1. BiLa₄LuO₂₄V₆ in F222: HSE06 a-axis lattice thermal conductivity at 300 K (BTE, HSE06) 1.35 W/(m·K), κ_ph,b (300 K, HSE06 BTE) 1.34 W/(m·K), HSE06 lattice thermal conductivity κ_lat in the c direction at 300 K from the phonon Boltzmann equation 2.01 W/(m·K), HSE06 BTE mean free path Λ_50 at 50% thermal conductivity accumulation at 300 K 3.7 nm, κ_L,avg (300 K, isotopically pure, BTE, HSE06) 1.57 W/(m·K), four-phonon scattering fraction for heat-carrying phonons at 300 K (BTE, HSE06) 16.0 %
2. AlO₃Rh in R3̄: HSE06 a-axis lattice thermal conductivity at 300 K (BTE, HSE06) 32.87 W/(m·K), κ_ph,b (300 K, HSE06 BTE) 32.87 W/(m·K), HSE06 lattice thermal conductivity κ_lat in the c direction at 300 K from the phonon Boltzmann equation 30.63 W/(m·K), HSE06 BTE mean free path Λ_50 at 50% thermal conductivity accumulation at 300 K 101.2 nm, κ_L,avg (300 K, isotopically pure, BTE, HSE06) 32.14 W/(m·K), four-phonon scattering fraction for heat-carrying phonons at 300 K (BTE, HSE06) 1.9 %